DFT results

RPBE on rescaled r²SCAN geometries run on tetragonal titanium aluminum nitride TiAlN₂ (I4₁/amd, tetragonal), one He atom captured by the Al monovacancy, He with 6 N and 4 Al neighbours, one Ti moved onto an Al site (remark: not checked against measurements; the lone vacancy reconstructs, with one Ti atom moved from its own site to a site of Al) finished: vacancy trapping energy of interstitial helium neglecting zero-point energy (positive when trapping is favorable) = 3.78 eV, vacancy trap binding energy for the helium interstitial (attraction positive, r2SCAN ZPVE included) = 3.83 eV
r²SCAN+rVV10 on rescaled r²SCAN geometries run on cubic aluminum (Al) (Fm3̄m, cubic), He–vacancy complex, He coordinated by 12 Al (remark: not checked against measurements) finished: vacancy trapping energy of interstitial helium neglecting zero-point energy (positive when trapping is favorable) = 2.71 eV, vacancy trap binding energy for the helium interstitial (attraction positive, r2SCAN ZPVE included) = 2.72 eV
r²SCAN+rVV10 on rescaled r²SCAN geometries run on tetragonal titanium aluminide (TiAl) (P4/mmm, tetragonal), one He atom captured by the Ti monovacancy, He adjacent to 4 Ti and 8 Al (remark: not checked against measurements; run without spin, though r2SCAN would give the crystal moments) finished: vacancy trapping energy of interstitial helium neglecting zero-point energy (positive when trapping is favorable) = 2.45 eV, vacancy trap binding energy for the helium interstitial (attraction positive, r2SCAN ZPVE included) = 2.49 eV